Simulation summary

solid C18H45B3N6 (SMILES CC(C)N(B1NB(N(C(C)C)C(C)C)NB(N(C(C)C)C(C)C)N1)C(C)C), molecular crystal, Cc (No. 9), 2 formula units in the primitive cell / rev-vdW-DF2 (remark: this method missed its lab check on differences between like compounds; melting and decomposition are ignored; this functional's sublimation energies depend on the pseudopotentials) / base-10 logarithm of the vapor pressure in Pa at 25 °C -6.1 / base-10 logarithm of the vapor pressure in Pa at 125 °C 0.0 / base-10 logarithm of the vapor pressure in Pa at 175 °C 2.0 / base-10 logarithm of the vapor pressure in Pa at 225 °C 3.6 / temperature for a sublimation pressure of 1 Torr 452 K
solid Rh(C5Me5)(cod), molecular crystal, space group P21/c, 4 formula units per primitive cell, hypothetical packing copied from the Co analogue / r2SCAN-D4//rev-vdW-DF2 (remark: the same calculation in rev-vdW-DF2 missed its lab check on differences between like compounds; melting and decomposition are ignored; this method overstates metal-organics' vapor pressures, on average over tenfold) / base-10 logarithm of the vapor pressure in Pa at 25 °C -0.6
solid-phase Ti(C12H23P)2Cl4 (with C12H23P given by the SMILES C1CCC(PC2CCCCC2)CC1), P21/c phase, molecular solid, 2 formula units in each primitive cell / rev-vdW-DF2 (remark: this method missed its lab check on differences between like compounds; melting and decomposition are ignored; this method overstates metal-organics' vapor pressures, on average over tenfold; this functional's sublimation energies depend on the pseudopotentials) / base-10 logarithm of the vapor pressure in Pa at 25 °C -16.1 / base-10 logarithm of the vapor pressure in Pa at 275 °C 0.5 / base-10 logarithm of the vapor pressure in Pa at 325 °C 2.2 / base-10 logarithm of the vapor pressure in Pa at 375 °C 3.5 / temperature for a sublimation pressure of 1 Torr 597 K
solid Cr(C5H4Me)2, P21/c phase, molecular solid, 4 formula units in each primitive cell / rev-vdW-DF2 (remark: this method missed its lab check on differences between like compounds; melting and decomposition are ignored; this method overstates metal-organics' vapor pressures, on average over tenfold; this functional's sublimation energies depend on the pseudopotentials) / base-10 logarithm of the vapor pressure in Pa at 25 °C 0.1 / base-10 logarithm of the vapor pressure in Pa at 75 °C 2.3 / base-10 logarithm of the vapor pressure in Pa at 125 °C 4.0 / temperature for a sublimation pressure of 1 Torr 343 K